First-principles data

GGA-PBEsol predicts that Mn3Pt [#115] ((001)-plane biaxial strain: -1.5%) has a density of states within about 0.4 eV of the Fermi energy of 1.071 states/eV per atom, a maximum site-projected spin moment of 2.533 Bohr magnetons, a strain energy per atom of 5.624 meV atom⁻¹ and a mean in-plane stress (negative in compression) of -4.837 GPa. When unstrained Mn3Pt (phase not stated) is measured, the ordered moment is 3 μB (for Mn, triangular structure, neutron diffraction).
PBE+rVV10L gives TiMo3Se4Te4 [#156] ((0001)-plane biaxial strain: +1%) a density of states within about 0.4 eV of the Fermi energy of 0.336 states/eV per atom.
GGA-PBE gives HfTi2TaN4 [#156] (strained +1.8% in shear between [0001] and [1-100]) a density of states within about 0.4 eV of the Fermi energy of 0.380 states/eV per atom, a strain energy per atom of 1.080 meV atom⁻¹ and a shear stress of 1.822 GPa.
LDA predicts that Ni4In7Sb [#160] has a density of states within about 0.4 eV of the Fermi energy of 0.410 states/eV per atom.
r²SCAN gives NbWAl10 [R-3] (+2% uniaxial strain along [0001]) a density of states within about 0.4 eV of the Fermi energy of 0.214 states/eV per atom, a strain energy per atom of 4.989 meV atom⁻¹ and a uniaxial stress σ (positive in tension) of 5.030 GPa.
GGA-PBE gives Fe [#139] ((100)-plane biaxial strain: -1%) a density of states within about 0.4 eV of the Fermi energy of 1.280 states/eV per atom, a maximum site-projected spin moment of 1.512 Bohr magnetons, a strain energy per atom of 3.737 meV atom⁻¹ and a mean in-plane stress (negative in compression) of -5.114 GPa. In the lab, unstrained Fe (γ, Fm-3m) shows an ordered moment of 0.7 μB (for Fe, neutron diffraction).
GGA-PBE gives Ta2NbCN2 [#44] ((001)-plane biaxial strain: +2%) a density of states within about 0.4 eV of the Fermi energy of 0.248 states/eV per atom, a strain energy per atom of 15.95 meV atom⁻¹ and a mean in-plane stress (negative in compression) of 10.58 GPa.
r2SCAN+D4 gives Mg14InSb [P-6m2] a density of states within about 0.4 eV of the Fermi energy of 0.375 states/eV per atom.
rev-vdW-DF2 predicts that GeSe [#216] has a density of states within about 0.4 eV of the Fermi energy of 0.241 states/eV per atom and an energy difference ΔE vs. the rock salt (B1) structure of 297.8 meV atom⁻¹.
GGA-PBEsol predicts that TaNb2Co3 [#123] (magnetic ordering: ferromagnetic) has a density of states within about 0.4 eV of the Fermi energy of 1.099 states/eV per atom, a spin polarization P close to the Fermi level of -3.30 % and a maximum site-projected spin moment of 1.423 Bohr magnetons.
r²SCAN gives Zn2Pd3 [Cmcm] (on the lattice of Ti2Pd3) a density of states within about 0.4 eV of the Fermi energy of 0.379 states/eV per atom.
GGA-PBE predicts that NbCo4Ni3Si4 [#6] has a density of states within about 0.4 eV of the Fermi energy of 0.809 states/eV per atom.
LDA gives tetragonal Mo5Si3 a density of states within about 0.4 eV of the Fermi energy of 0.619 states/eV per atom.
GGA-PBEsol predicts that In2Os2O7 [Fd-3m] (on the lattice of Bi2Os2O7) has a density of states within about 0.4 eV of the Fermi energy of 0.677 states/eV per atom, a spin polarization P close to the Fermi level of -8.87 % and a maximum site-projected spin moment of 0.541 Bohr magnetons.
GGA-PBEsol predicts that HfTa5C6 [P-3m1] (+2.4% uniaxial strain along [0001]) has a density of states within about 0.4 eV of the Fermi energy of 0.298 states/eV per atom, a strain energy per atom of 9.506 meV atom⁻¹ and a uniaxial stress σ (positive in tension) of 11.09 GPa.
GGA-PBEsol predicts that Fe3O4 [#227] has a density of states within about 0.4 eV of the Fermi energy of 0.860 states/eV per atom, a spin polarization P close to the Fermi level of -92.98 % and a maximum site-projected spin moment of 3.009 Bohr magnetons. In the lab, it shows an ordered moment of 4 μB (powder, for Fe, 298 K, A (tetrahedral) site, room temperature uncertain).